{"formula": "PdCrSb2", "case": "slab cut parallel to the (10-10) plane, thickness ≈ 7 Å", "xc": "DFT (PBE)", "magnetic moment [μB/atom]": 0.76}
{"formula": "PdNi", "sg": "C2/m", "case": "(0 0 1) face, film thickness 8.6 Å", "xc": "DFT (PBEsol)", "magnetic moment [μB/atom]": 0.53}